Calculated properties

formula & space group & case & method & remark & a_iso(²⁷Al) [MHz] & ²⁷Al anisotropic hyperfine constant b (A∥ = a + 2b) [MHz] \\
\hline
α-Al2O3 & No. 167 & Sb-for-Al substitution, charge -1, spin 1/2, about C3 symmetry, nucleus: Al with 6 O at 1.85 to 2.00 Å, 4.63 Å from the atom with the most spin, mean of 3 alike & PBEsol on HSE06 geometries & the isotropic part lacks core polarization & 8.49 & 0.60 \\
w-AlN & - & Al-site vacancy, charge 0, spin 3/2, about C3v symmetry, nucleus: Al with 4 N at 1.86 to 1.89 Å, 1.86 Å from the atom with the most spin, mean of 6 alike & DD-PBE0 on HSE06 geometries & the isotropic part lacks core polarization & -8.31 & 0.39 \\